Q: What does r2SCAN+rVV10 give for AlCr2LuO6 (#146)?
A: The atomic volume is 10.2 A^3/atom.

Q: What does r2SCAN+D3(BJ)-ATM give for C4H12F4O2Se2Sn2 (#2) (at 2 gigapascals)?
A: The atomic volume is 10.6 A^3/atom.

Task: estimate the DFT-PBEsol result for Sn2Cd2Sr3 (#71).
Answer: electronic density of states near the Fermi level (within about 0.2 eV) 0.534 states/eV per atom

Q: What does rVV10 give for C4H4I2ZnN2 (#74) (at 3 gigapascals)?
A: The atomic volume is 13.4 A^3/atom.

Task: estimate the Stillinger-Weber (force field) result for Cd3Zn3SSe5 (Cm).
Answer: bulk modulus 62 GPa

Task: estimate the DFT-r2SCAN result for Sn2CoCu3Ag2 (#6) (at 2 gigapascals).
Answer: atomic volume 15.1 A^3/atom

Task: estimate the DFT-r2SCAN result for MgLi2SnS4 (I-42m).
Answer: bulk modulus 42 GPa

Task: estimate the DFT-r2SCAN result for Al7As4Sb3 (#146) (+2.4% [0001] uniaxial strain, lateral dimensions fixed).
Answer: directionally averaged hole effective mass (harmonic mean) 0.242 m0, E(ε) − E(0) 5.921 meV atom⁻¹ and stress along the uniaxial loading direction (positive for tension) 3.050 GPa